Formula & Space group & System & Functional & Remark & Result \\
\hline
BMe3 adsorbed on fluorinated α-Al2O3(0001), with 15.3 bridging F per nm² & - & coverage 0.73 per nm², intact & r2SCAN+rVV10 & - & deformation energy of the surface 0.00 eV; deformation energy of the adsorbate 0.00 eV; interaction energy of the deformed adsorbate and surface -0.31 eV; nonlocal dispersion term of the adsorption energy -0.24 eV \\
GaP & F-43m & in tension along [110], other stresses relaxed & HSE06 on r2SCAN geometries & the same calculation in r2SCAN missed its lab check & ideal tensile strength (estimated at r2SCAN's peak strain) 19.3 GPa \\
MoO(CH2CHCHCH2)* on Mo(110) & - & - & r2SCAN+rVV10//rev-vdW-DF2 & the same calculation in rev-vdW-DF2 missed its lab check; close to its periodic image, so may depend on the cell's size & formation energy (against Mo(s), CH4(g), H2O(g) and H2(g)) 1.27 eV \\
Si + Xe system (two neutral atoms in free space) & - & lowest electronic state found, positive if the Xe end is positive & scalar-relativistic r2SCAN & - & dipole moment (1.2 Å apart) 3.55 D; dipole moment (1.3 Å apart) 3.53 D; dipole moment (1.4 Å apart) 3.65 D; dipole moment (1.5 Å apart) 3.83 D; dipole moment (1.6 Å apart) 3.98 D; dipole moment (1.8 Å apart) 4.11 D \\
H-terminated Ge(110) & - & reaction SiHSiH3(g) + H* → SiH2(SiH3)* (insertion in a surface bond) at a surface Ge atom, 1.36 nm² cell & ωB97M-V//r2SCAN+rVV10 with a CCSD(T) cluster correction & not checked against measurements; a structure isn't fully relaxed & reaction energy (from the separated reactants to the product) -2.97 eV \\
nitrided SiO2 film on the polar 4H-SiC surfaces & - & C atom (bonded to 4 Si at 1.82 to 2.01 Å; 1.8 Å from the defect's centre; 1.2 Å into the 4H-SiC from the interface at the Si face (0001) of 4H-SiC) at a Si dangling bond (backed by three C) (charge +1; 1.1 Å into the 4H-SiC from the interface at the Si face (0001) of 4H-SiC) in a stack & HSE & one small model of the interface & intrinsic-atomic-orbital (IAO) charge of C (ground state) -1.05 e \\
oxygen interstitial defect in amorphous In-Ga-Zn oxide of metal composition In:Ga:Zn = 3:2:1 & - & at a site where it rests at charge 0 as a peroxide ion, with O bonded to In at 2.15 Å, Zn at 2.17 Å, In at 2.55 Å, and O bonded to Ga at 1.88 Å, Zn at 2.19 Å & HSE & a learned potential made the glass; not checked against measurements, and a related check on crystals missed; a single hole may be bound too weakly; one site in one model & transition level below conduction band (0/-1) 0.45 eV; transition level below conduction band (-1/-2) 1.17 eV; transition level above valence band (0/-1) 1.96 eV; transition level above valence band (-1/-2) 1.24 eV \\
bare C54-TiSi2(001) slab & - & tricarbonyl(trimethylenemethane)ruthenium adsorbed on a full inhibitor layer of (dimethylamino)trimethylsilane (bound by SiMe3(NMe2) → SiC3H9* + C2H6N*; 1.3 per nm²), less one molecule per cell,, 1.57 nm² cell & r2SCAN+rVV10 & the adsorbed molecule has taken so much charge that it has all but reacted; the slab has a lower form & shortest distance from the molecule's C to the surface's Si 1.91 Å; shortest distance from the molecule's O to the surface's Ti 1.89 Å; height of the precursor's Ru above the undisturbed layer's top heavy atom -0.9 Å; net Bader charge of the adsorbed molecule -3.71 e \\
one Ru atom adsorbed on Ta(110) containing 25 at.% Ru in the topmost layer & - & - & transition-state theory on r2SCAN+rVV10 & not checked against measurements; the added element's arrangement is assumed; the prefactor is assumed, and may be tenfold off & rate per path of exchange with a surface atom (25 °C) 0.40 s⁻¹; rate per path of exchange with a surface atom (100 °C) 140 s⁻¹; rate per path of exchange with a surface atom (250 °C) 110000 s⁻¹; rate per path of exchange with a surface atom (400 °C) 4.4e+06 s⁻¹ \\
gaseous MoH2 & - & name: molybdenum dihydride & binary-encounter-Bethe (BEB) theory on Hartree-Fock orbitals with an ωB97M-V threshold & not checked against measurements; Hartree-Fock's electronic state may differ from DFT's & total electron-impact ionization cross section at 70 eV 6.74 Å²; total electron-impact ionization cross section at 100 eV 6.37 Å²; total electron-impact ionization cross section at 200 eV 4.91 Å²; total electron-impact ionization cross section at 500 eV 2.84 Å²; total electron-impact ionization cross section at 1000 eV 1.72 Å² \\
ZnO & - & Ag(Zn), charge 0, spin 1/2, about C3v symmetry & HSE & - & net spin on all the Ag atoms 0.45 electrons; net spin on all the O atoms 0.54 electrons; net spin on all the Zn atoms 0.01 electrons \\
wurtzite AlN with Sc on 50% of the cation sites, with the dopants confined to every second basal plane & - & stress-free, Al24Sc24N48 cell, uniform polarization reversal through the layered hexagonal structure & DFT-LDA & - & spontaneous polarization (half the charge switched along c) 103.1 μC/cm² \\
o-HfO2 & No. 29 & V(Hf), net spin 1 μB at charge -1 and 0 μB at charge -2 & HSE & such values missed their lab check & emission width at 0 K (electron capture at charge -1) 0.61 eV \\
near-interface oxygen vacancy in a-HfO2/a-SiO2 & - & 5.4 Å into the amorphous SiO2 from interface 1, total charge 0, reaction: Si-Si + H2 → Si-H + H-Si & r²SCAN & one path at one site in one model; not checked against measurements & energy of the initial state relative to the neutral site alone and H2 in the gas -0.04 eV; energy of the transition state relative to the neutral site alone and H2 in the gas 3.26 eV \\
amorphous In2O3 & - & O atom (bonded to 3 In; 2.85 Å from the defect) at an O vacancy holding one H (charge +1; as H on metal; the missing O was bonded to 3 In; nearest metals In at 2.0 Å, In at 2.2 Å, In at 2.5 Å, In at 3.2 Å and In at 3.7 Å) & LAK on r2SCAN geometries & such values missed their lab check; a learned potential made the glass & quadrupole coupling C_Q of ¹⁷O 3.91 MHz \\
the gas-phase protolysis Ir(MeCp)(chd) + HCl → Ir(chd)Cl + MeCpH & - & MeCpH: 1-methylcyclopentadiene, chd: 1,3-cyclohexadiene & PW6B95-D3(BJ)//ωB97X-D3(BJ) & the same calculation in ωB97M-V missed its lab check on activation energies & activation enthalpy at 298 K (from separated reactants, singlet path) 109.2 kJ/mol \\
the gas-phase dissociative electron attachment e⁻ + TiClBr3 → TiClBr2⁻ + Br & - & - & ωB97M-V//ωB97X-D3(BJ) & not checked against measurements; unsure, as CCSD(T) disagrees & thermochemical threshold energy at 0 K 0.47 eV \\
Mg interstitial in a-SiO2 & - & charge 0, mean over cells' lowest sites & DD-PBE0 on r2SCAN geometries & not checked against measurements; a learned potential made the glass & solution energy (against a free Mg atom) -0.73 eV \\
MgO & - & La(Mg), charge +1, no free-carrier scattering, 1e20 defects/cm³ & PBEsol (partly with r2SCAN force constants) + T-matrix and Boltzmann transport & the same calculation in r2SCAN missed its lab check on dopants that give free carriers; the defect's scattering is probably a little low & reduction of the lattice thermal conductivity at 300 K 37 %; added thermal resistivity at 300 K 11 m K/kW \\
CH2CHCCH(ads) → CH2CHCC(ads) + H(ads) on the Cu(111) surface & - & - & optB88-vdW//rev-vdW-DF2 & not checked against measurements & reaction energy (each species adsorbed separately) 0.36 eV \\
the aqueous conversion of [Hf(HO2)(OH)(H2O)5]²⁺ (distorted dodecahedral, singlet, ligand bound by 1 O and 1 OH, protonated at coordinated O) to [Hf(HO2)(OH)(H2O)4]²⁺ (pentagonal bipyramidal, singlet, ligand bound by 1 O and 1 OH, protonated at coordinated O) & - & balanced by liquid water; ligand, in any protonation state: peroxide & PBE0-D3(BJ)/SMD//B3LYP-D4 with no outer waters & not checked against measurements & standard Gibbs energy change at 25 °C -2.6 kJ/mol \\
InGaZnO4 (amorphous, low density, 5.53 g/cm³) & - & O atom (neighbours Ga at 1.92 Å (which has 4 O), Zn at 1.98 Å (4 O), In at 2.27 Å (4 O), In at 2.33 Å (6 O); 3.16 Å from the defect) at an O vacancy (charge +1; the missing O was bonded to 1 In, 1 Ga and 1 Zn; nearest metals In at 2.3 Å, Zn at 2.3 Å, Ga at 2.6 Å, Zn at 3.2 Å and Zn at 3.4 Å) & LAK on r2SCAN geometries & not checked against measurements; a learned potential made the glass; it may ionize in a larger cell & isotropic ¹⁷O hyperfine coupling -75.1 MHz; principal ¹⁷O hyperfine value (smallest in size) -67.5 MHz; principal ¹⁷O hyperfine value (middle in size) -67.7 MHz; principal ¹⁷O hyperfine value (largest in size) -90.1 MHz \\
the reaction CNH2* → NH2* + C* on Al/Ir-terminated IrAl(110) & - & - & rev-vdW-DF2 & this method missed its lab check; the surface itself rearranges & activation barrier from the adsorbed reactant 1.68 eV \\
lone Au atom on a substrate-free pristine InSe single layer & - & - & RPBE on r2SCAN+rVV10 geometries & not checked against measurements; may not be converged & barrier to pass through the sheet from its deepest site 1.69 eV \\